LaZrN2 [R-3m], Pb substituting for Zr, 1 in 7 by BEEF-vdW → density of states within about 0.4 eV of the Fermi level 0.287 states/eV per atom
TlAsSe₃ [P2₁] by DFT-r2SCAN (remark: doubtful: it includes the strain energy of another functional's geometry) → formation energy -0.20 eV per atom
Rh₄CoGa₅ [P4/mmm], (110) surface, 4.2 Å thin film by DFT-PBEsol → magnetic moment 0.10 μB per atom
VSe₂, 2D sheet by DFT-r2SCAN → ionization energy 5.77 eV